Calculated properties

- Ni31Si12 (space group P321): r2SCAN meta-GGA interband part of Im ε(ω) at a photon energy of 0.5 eV 97, interband part of Im ε(ω) at a photon energy of 0.75 eV 58, interband part of Im ε(ω) at a photon energy of 1 eV 41, interband part of Im ε(ω) at a photon energy of 1.25 eV 31, interband part of Im ε(ω) at a photon energy of 1.5 eV 25, interband part of Im ε(ω) at a photon energy of 2 eV 16
- KLiYF5 (space group P21/c): r2SCAN meta-GGA minimum Li–F interatomic distance 1.81 angstrom, minimum Y–F interatomic distance 2.20 angstrom, minimum K–F interatomic distance 2.60 angstrom
- SrGaAlSe4 (space group P4/nbm): r2SCAN+rVV10 shifted to the HSE06 gap n(0) 2.37, electronic dielectric constant 5.60, n at 589 nm 2.49, long-wavelength birefringence 0.159, birefringence value (Δn) at λ = 589 nm 0.194, Abbe number Vd 14
- MnRu6Ga5 (space group Cmmm): r2SCAN meta-GGA plasma energy ħω_p 3.55 eV, Fermi-surface rms average of vF 2.95 ×10⁵ m/s, ρ·λ 13.3 ×10⁻¹⁶ Ω m², minimum plasma energy ħω_p 3.30 eV, ħω_p (max) 4.00 eV, electrical resistivity times electron mean free path (ρ·λ) for transport along the best axis 10.5 ×10⁻¹⁶ Ω m²
- HfTcRhSn (space group F-43m): r2SCAN meta-GGA L* value 77, CIELAB a* 2, yellowness (b*) 1, chroma in the CIE L*a*b* colour space 3
- Y5In2Ge (space group I4/mcm): r2SCAN meta-GGA ρ × λ (worst axis) 43.3 ×10⁻¹⁶ Ω m², current spin polarization 19 %
- Ca4Ir7As6 (space group Im-3m): r2SCAN meta-GGA mean Bader basin volume V_Bader of Ca 11.4 Å³, mean Bader basin volume V_Bader of Ir 19.6 Å³, mean Bader basin volume V_Bader of As 17.9 Å³
- Ag6ZnF8 (space group R-3): r2SCAN meta-GGA 4d orbital population per Ag atom (occupied states) 9.9, occupied Ag 4d band center relative to the valence band maximum -1.13 eV, 3d orbital population per Zn atom (occupied states) 9.9, occupied Zn 3d band center relative to the valence band maximum -3.91 eV, 2p orbital population per F atom (occupied states) 5.7, occupied F 2p band center relative to the valence band maximum -3.51 eV
- RbPbSmBr6 (space group P-31c): r2SCAN+rVV10 electron DOS effective mass 13 m_e, CB effective density of states at 300 K 1.2e+21 cm^-3, energy of the next conduction band above the lowest one 0.00 eV, effective mass of holes 9.3 m_e, valence-band density-of-states effective mass 14 m_e, effective density of states in the valence band at 300 K 1.3e+21 cm^-3
- ordered Ba0.75Sr0.25S (space group P4/mmm): r2SCAN+rVV10 stiffness coefficient c11 83.1 GPa, stiffness coefficient c12 43.4 GPa, stiffness coefficient c13 17.3 GPa, stiffness coefficient c33 110 GPa, stiffness coefficient c44 20.0 GPa, stiffness coefficient c66 45.9 GPa
- CdGaSbSe (space group R3m): r2SCAN+rVV10 bulk modulus B 54 GPa
- C7H14Cl2O3 (space group Pmn21): r2SCAN+rVV10 ΔHf -0.4 eV/atom